Calculated properties

Compound & Space group & Case & Method & Remark & Result \\
\hline
cubic As1 Ga1 & F-43m, no. 216 & As-site Te at the As-core Frank partial dislocation of vacancy character, Burgers vector 1/3⟨111⟩, line along ⟨110⟩, fault plane (111), lowest core structure found, one defect per 16.0 Å of line & HSE06 on r2SCAN geometries & the same calculation in r2SCAN missed its lab check in Si; includes the potential of a charged line, which depends on the cell & Eb to the dislocation (q = +1, Eb > 0 attractive) 0.64 eV \\
otherwise H-passivated (110) surface of Si & - & gain peak (mostly the Ge-H stretch of GeH3 bonded to Si; the lower in wavenumber of 2 such) in the infrared difference spectrum (after less before, reacting groups only, field normal to the surface, 20 cm-1 line width) of the step Ge2H6(g) → GeH3* + GeH3* (at two top atoms that face each other across a trough (bare Si and bare Si)), 1.3 nm² cell & r2SCAN+rVV10 & the product may have lower forms & harmonic frequency ω 2121 cm-1 \\
monoclinic ZrO2 & P21/c, no. 14 & Ag atom occupying a Zr lattice site (Ag(Zr)), charge 0, spin 1/2, about C1 symmetry, nucleus: Ag with 4 O at 1.94 to 2.01 Å, part of the defect, 3.02 Å from the atom with the most spin & r2SCAN on HSE06 geometries & transition-metal guests' couplings missed their lab check; a lower, rearranged state exists & Fermi contact term a for ¹⁰⁷Ag 0.95 MHz; axial component b of the ¹⁰⁷Ag hyperfine tensor (A∥ = A_iso + 2b) -0.48 MHz \\
a-InGaZnO4 obtained at a quenching rate of 3 K ps⁻¹ & - & Ga atom (bonded to 4 O; 3.65 Å from the defect) at interstitial H (charge -1; as a hydroxyl; nearest metals Ga at 2.3 Å, Zn at 2.4 Å, Zn at 2.5 Å, Zn at 2.6 Å and In at 2.6 Å) & r2SCAN meta-GGA & such values missed their lab check; a learned potential made the glass; it may ionize in a larger cell; metals trap two of the electrons, and in HSE06 such forms are almost never as stable as charge +1 & nuclear quadrupole coupling constant C_Q of ⁷¹Ga 10.9 MHz; η (EFG) 0.70 \\
cubic Co1 Si2 & Fm-3m, no. 225 & brittle cleavage along a (111) sheet of W solutes occupying Co lattice sites, fluorite-type structure, 2.05 W per nm² or 1 per 4 primitive cells of the plane, neutral cell, cut between atomic planes 1.53 Å apart, with Si outermost on both sides & r2SCAN meta-GGA & - & rigid decohesion energy at an opening of 0.25 Å 0.386 J/m^2; rigid decohesion energy at an opening of 0.45 Å 0.952 J/m^2; rigid decohesion energy at an opening of 0.65 Å 1.514 J/m^2; rigid decohesion energy at an opening of 0.9 Å 2.095 J/m^2; rigid decohesion energy at an opening of 1.4 Å 2.796 J/m^2; rigid decohesion energy at an opening of 2.2 Å 3.176 J/m^2 \\
wurtzite ZnO & P63mc, no. 186 & Cr atom occupying a Zn lattice site (Cr(Zn)), charge +1, 3 unpaired electrons, no free-carrier scattering, averaged over directions & HSE06 (partly with r2SCAN force constants) + T-matrix and Boltzmann transport & the same calculation in r2SCAN missed its lab check on dopants that give free carriers; the defect's scattering is probably a little low; leaves out scattering by the defect's spin or reorientation & κph (T = 300 K, n_def = 1 × 10¹⁷ cm⁻³) 54.1 W/(m·K); lattice thermal conductivity at 300 K for a defect concentration of 1 × 10¹⁸ cm⁻³ 53.8 W/(m·K); phonon thermal conductivity at 300 K and a defect density of 1 × 10¹⁹ cm⁻³ 51.1 W/(m·K); lattice heat conductivity for 1 × 10²⁰ defects per cubic centimetre at 300 K 37.7 W/(m·K); 300 K lattice thermal conductivity at a defect density of 1E21 cm-3 15.8 W/(m·K) \\
amorphous Al2O3 on amorphous InGaZnO4 & - & In atom (bonded to 1 N at 2.12 Å and 5 O at 2.17 to 2.45 Å; bonded to the added N; 1.0 Å into the amorphous InGaZnO4 from the interface) at an O vacancy with added N (charge -1; 0.1 Å into the amorphous InGaZnO4 from the interface) in a stack & PBEsol ΔSCF on HSE06 geometries & atoms' shifts narrowly missed their lab check; one small model of the interface; includes a wider rearrangement of the stack & In 3d XPS peak shift toward higher binding energy from the average position inside the amorphous InGaZnO4 before the defect is introduced -0.53 eV; initial-state term of the In 3d XPS chemical shift, measured from the mean peak position within the amorphous InGaZnO4 layer of the model without the defect -0.56 eV; final-state contribution to the In 3d core-level shift relative to the mean line inside defect-free amorphous InGaZnO4 0.03 eV \\
a 3-atom Pd cluster on bare TiC(100) & - & lowest form found, unreacted with the surface & r2SCAN+rVV10 & this method missed its lab check & average adatom–adatom binding energy per atom of the cluster, isolated-adatom reference (positive = attractive) 0.31 eV; binding energy of one atom to the rest of the adsorbed cluster, relative to an isolated adatom (positive if bound) 0.49 eV; average binding energy per atom of the supported cluster, free-atom reference (positive = bound) 3.83 eV \\
α-cristobalite SiO2(101) with 4.9 F per nm² & - & etch step (*O)3SiF + HF(g) + NH3(g) → (*O)2SiF2 + *OH + NH3(g) (HF breaking the Si-O back bond, with NH3 as the proton's relay), 1.63 nm² cell & rev-vdW-DF2//r2SCAN+rVV10 & r2SCAN+rVV10 missed its lab check on barriers; a higher saddle may lie on the way; the saddle covers only a later part of the step & intrinsic activation barrier (referenced to the adsorbed reactants) 0.76 eV; relative TS energy (separated reactants = 0) -0.29 eV; ΔE_overall (maximum of later-state minus earlier-state energy, incl. desorption) 0.76 eV \\
diamond(100)-(2×1), with one H on each dimer atom & - & recoil ejection of CH from the surface, kick along the outward normal to the group CH as a whole, which has 3 C-C bonds to the surface and whose C lies 1.01 Å below the highest atom, 1.01 nm² cell at 0 K & r2SCAN meta-GGA & on a coarse k-mesh that may miss the band edges & calculated slab band gap before the recoil 4.39 eV \\
clean Rh(111) & - & surface Rh atom (bonded to 9 Rh, and to O of the adsorbate; 0.1 Å above the adsorbate-free surface's top heavy atom) beside reacted WOCl4 (split into Cl2OW (on Rh) and 2 × Cl (on Rh)), coverage 1.01 per nm² & r2SCAN+rVV10 & other products may be lower & shortest Rh-Rh bond distance 2.66 Å; longest Rh-Rh bond distance 2.77 Å; d(Rh–O_ads) 2.20 Å \\
acetic acid adsorbed on bare Cu(110) & - & coverage 0.93 per nm², intact & r2SCAN+rVV10 & - & shortest O-Cu bond length between adsorbate and surface 2.01 Å; largest change in carbon-oxygen bond length on adsorption -0.038 Å; largest change in oxygen-hydrogen bond length on adsorption 0.025 Å; largest C-C bond length change, adsorbed minus free molecule -0.007 Å \\
ferroelectric LiTaO3 & R3c, no. 161 & Bi atom occupying a Ta lattice site (Bi(Ta)) & DD-RSH-CAM & spin-orbit coupling matters here, and is left out & charge-state transition level (0/2-) referenced to the VBM 3.86 eV; charge-state transition level (0/2-) under the CBM 2.68 eV \\
In-Ga-Zn oxide (amorphous, 2:3:1 metal atomic ratio) & - & O atom (bonded to 2 In, 1 Ga and 1 Zn; 3.52 Å from the defect) at interstitial H (charge -1; as a hydroxyl; nearest metals Ga at 2.4 Å, Ga at 2.5 Å, In at 2.6 Å, Ga at 2.8 Å and In at 3.2 Å) & r2SCAN meta-GGA & not checked against measurements; a learned potential made the glass; the structure isn't a minimum in HSE06; metals trap two of the electrons, and in HSE06 such forms are almost never as stable as charge +1; without the cell's charged background, about 0.2 eV higher per unit of positive charge; with the core hole its sign may differ & initial-state chemical shift of the O 1s binding energy from its mean in the defect-free film 0.43 eV; initial-state O 1s core-level shift (CLS) from the same atom's binding energy in the pristine structure 0.19 eV \\
aqueous cleavage of the Si-O bond of SiF-O at a corner of the prism Si6O9, on the edge between its two triangles, whose other corners bear H (a cluster model of SiO2) by acid hydrolysis with H3O⁺ & - & 3 further explicit waters, etchant at 1 mol/L, associative path & r2SCAN-D4/SMD//B3LYP-D4 & this method missed its lab check; the change with temperature is unreliable; a structure keeps a stray imaginary mode; probably too high, as the hydronium must stay beside the bond & log10 of the reaction rate per bond in 1/s from the Eyring equation at 80 °C with 1 M etchant -3.9; log10 of the reaction rate per bond in 1/s from the Eyring equation at 160 °C with 1 M etchant -2.7 \\
gaseous GaBr3(CO) & - & name: tribromo(carbonyl)gallium & binary-encounter-Bethe (BEB) theory on G0W0 levels//ωB97X-D3(BJ) & not checked against measurements & electron energy at the peak of the ionisation cross section 68 eV \\
SiBr2I2* → SiBr2I* + I* on Si-terminated TiSi(210) (b < c < a) & - & - & RPBE//rev-vdW-DF2 & it probably has a faster way to split; no saddle, as the path falls straight to the products; further bonds break past the saddle & top of the proposed energy profile, with the gas-phase reactant as the zero of energy -0.53 eV \\
Ni(CH2CHCH2)2* → Ni(CH2CHCH2)(CH2CHCH)* + H* on δ-Ni2Si(100) (b < a < c), Ni-terminated, 4.8 I nm⁻² precoverage & - & 1.05 nm² cell & RPBE//rev-vdW-DF2 & - & apparent activation energy relative to the gas-phase reactant 2.40 eV \\
SiO2 on Si(001) & - & interstitial H (charge +1; 7.0 Å into the Si from the interface; nearest its centre are H at 0.0 Å, Si at 1.6 Å and Si at 1.6 Å) in a stack & PBEsol on HSE06 geometries & atoms' shifts narrowly missed their lab check; one small model of the interface & defect-induced Si 2p core-level binding energy shift (initial-state approximation, mean of 2 atoms at 4.1 Å from the defect centre) 0.32 eV \\
amorphous oxide of Ga and Zn in the atomic ratio 2:1 & - & Ga atom (bonded to 4 O at 1.85 to 1.93 Å), defect-free, quenched sample 4 & r2SCAN with semicore states & such values missed their lab check; a learned potential made the glass & nuclear quadrupole coupling constant C_Q of ⁷¹Ga 14.7 MHz \\
gas-phase protolysis WH(CH3O)Cp2 + CH3OH → W(CH3O)2Cp2 + H2 & - & - & transition-state theory with Eckart tunneling on ωB97M-V//ωB97X-D3(BJ) & this method missed its lab check on rates & log10 of the high-pressure-limit rate constant (cm³ molecule⁻¹ s⁻¹) at 100 °C -42.5; log10 of the high-pressure-limit rate constant (cm³ molecule⁻¹ s⁻¹) at 200 °C -36.5; log10 of the high-pressure-limit rate constant (cm³ molecule⁻¹ s⁻¹) at 300 °C -32.6; log10 of the high-pressure-limit rate constant (cm³ molecule⁻¹ s⁻¹) at 400 °C -29.7 \\
polar orthorhombic HfO2 & Pca21, no. 29 & C–Ta defect pair (C(O)–Ta(Hf)), charge 0, spin 1/2, on the O site with 3 Hf at a mean 2.10 Å, about C1 symmetry, nucleus: O with 3 Hf at 2.04 to 2.14 Å, 2.73 Å from the atom with the most spin & HSE06 hybrid DFT & this charge is never the stable one; the electron may be partly the host's own & isotropic ¹⁷O HFCC -16.7 MHz; anisotropic part b of the ¹⁷O hyperfine interaction (A∥ = a_iso + 2b) -5.90 MHz; eQV_zz/h at the ¹⁷O nucleus 1.81 MHz; quadrupole asymmetry parameter 0.43; integrated spin magnetization in the atom's Voronoi volume 0.038 electrons; spin-up minus spin-down s occupation in the atom's PAW sphere 0.002 electrons \\
amorphous oxide of Ga and Zn in the atomic ratio 1:5 & - & Zn atom (neighbours O at 1.90 and 1.92 Å; H at 1.65 Å; nearest metal Ga at 2.57 Å; 1.56 Å from the defect) at an O vacancy holding one H (charge 0; as H on metal; the missing O was bonded to 1 Ga and 2 Zn; nearest metals Zn at 1.6 Å, Ga at 1.9 Å, Zn at 1.9 Å, Zn at 3.1 Å and Zn at 3.5 Å) & r2SCAN meta-GGA & not checked against measurements; a learned potential made the glass; it may ionize in a larger cell; the isotropic part lacks core polarization; this form is never the stable one in HSE06 & Fermi contact term a_iso for ⁶⁷Zn 9.1 MHz; principal ⁶⁷Zn hyperfine coupling constant of smallest magnitude 2.7 MHz; principal value of A(⁶⁷Zn) with the second-largest magnitude -4.4 MHz; ⁶⁷Zn hyperfine tensor eigenvalue of greatest magnitude 29.1 MHz \\
InP & F-43m & recoiling P atom, bonded to 4 In, 144-atom cell at 0 K, kicked along [-0.2 -1 -0.57], 29° from pointing at a bonded neighbour, on a line that passes 1.2 Å from the In atom 2.2 Å ahead, one trajectory after a recoil of 14.3 eV & r2SCAN molecular dynamics & - & instantaneous KE of the primary recoil (t = 433.84 fs) 0.20 eV; instantaneous KE of the primary recoil (t = 652.87 fs) 0.19 eV \\
SiH2Cl2* dissociation to SiH2Cl* + Cl* on the (111) face of Si-terminated NiSi2 carrying 1.7 PF3 per nm² & - & 1.15 nm² cell & rev-vdW-DF2 & not checked against measurements; an adsorbed state may be short-lived & energy of reaction with all species adsorbed separately -1.03 eV \\
ZrO2/SiO2/(001) Si heterostructure & - & interstitial H (charge -1; 2.8 Å into the amorphous SiO2 from the Si/SiO2 interface at the channel's upper face; nearest its centre are H at 0.0 Å, Si at 1.4 Å and O at 2.1 Å) in a stack & PBEsol on HSE06 geometries & atoms' shifts narrowly missed their lab check; one small model of the interface; atoms move off their sites & initial-state contribution to the defect-induced Si 2p binding-energy shift ΔEB of an individual atom 3.0 Å from the defect center (algebraically lower of 2 distinct shifts at that distance) -1.28 eV; defect-induced initial-state Si 2p binding-energy shift for one atom 3.0 Å from the defect center (higher-valued of 2 site types at that distance) -0.28 eV; defect-induced initial-state O 1s CLS of a single atom at 3.0 Å from the centre of the defect -0.35 eV; defect-induced initial-state O 1s CLS of a single atom at 3.1 Å from the centre of the defect -0.06 eV; defect-induced initial-state O 1s CLS of a single atom at 3.2 Å from the centre of the defect -0.08 eV; defect-induced initial-state Si 2p CLS of a single atom at 3.3 Å from the centre of the defect -0.04 eV \\
Ge(111):H (one H per top Ge atom) after 7.2 nm⁻² of the H is displaced by F & - & reaction H(surface) + 1/2 F2(g) → F(surface) + 1/2 H2(g), 1.25 nm² cell & RPBE//r2SCAN+rVV10 & r2SCAN+rVV10 missed its lab check on metals & average reaction energy from zero to this coverage -2.88 eV \\
wurtzite AlN & P63mc, no. 186 & O–H defect pair (O(N)–H(i)), net spin 0 μB at charge +2 and 1 μB at charge +1, in a metastable form at charge +2 & HSE06 hybrid DFT & one charge is never the lowest (negative U); the pair isn't bound at some charges; one vibration describes it poorly; such values missed their lab check & Huang–Rhys S of the final charge state +2 after a vertical transition at the geometry of charge state +1 20; effective vibrational quantum ħΩ at charge +2 along the generalized coordinate Q between charge states +2 and +1 187 meV; effective vibrational quantum ħΩ at charge +1 along the generalized coordinate Q between charge states +2 and +1 71 meV \\
In-Ga-Zn oxide (amorphous, 3:2:1 metal atomic ratio) & - & Ga atom (bonded to 5 O at 1.84 to 2.35 Å), defect-free, quenched sample 4 & r2SCAN with semicore states & such values missed their lab check; a learned potential made the glass & nuclear quadrupole coupling constant C_Q of ⁷¹Ga 25.2 MHz \\
wurtzite GaN & P63mc, no. 186 & Ca–F defect pair (Ca(Ga)–F(i)), charge -1, spin 1/2, about C1 symmetry, nucleus: F with 3 Ga at 2.00 to 2.19 Å, 1 Ca at 2.19 Å and 1 N at 2.25 Å, part of the defect, 2.25 Å from the atom with the most spin & HSE06 hybrid DFT & in a test radical the isotropic part was over 25% off the all-electron value & principal value of A(¹⁹F) with the smallest magnitude 2.36 MHz; principal value of A(¹⁹F) with the second-largest magnitude 4.79 MHz; principal value of A(¹⁹F) with the largest magnitude 231 MHz; AFC^core(¹⁹F) -49.1 MHz \\
amorphous In-Ga oxide (In:Ga = 1:1) & - & O atom (neighbours Ga at 1.94 Å (which has 4 O), Ga at 1.97 Å (5 O), In at 2.04 Å (4 O)), defect-free, quenched sample 7, 1 eV broadening, energy scale calibrated to ZnO's measured peak & r2SCAN with a full core hole & such values missed their lab check; a learned potential made the glass & E_onset (O K-edge, σ = 0.25 Mb) 530.77 eV; center of mass of the O K-edge XAS spectrum between 528 and 548 eV 538.77 eV; O K-edge XANES peak energy (peak 1 of 3) 534.7 eV; E_peak (O K-edge XAS, 2nd of 3 peaks) 537.6 eV; energy of the 3rd of 3 absorption maxima at the oxygen K edge 541.1 eV \\
surface step Al(CH3)3(ads) → Al(CH3)2(ads) + CH3(ads) on Al/Ni-terminated NiAl(110) with a preadsorbed acac coverage of 2.4 nm⁻² & - & 1.64 nm² cell, acac: acetylacetonate & harmonic transition-state theory on RPBE//rev-vdW-DF2 & - & log10 of the backward rate constant in site⁻¹ s⁻¹ at 300 °C and unit coverages 4.1 \\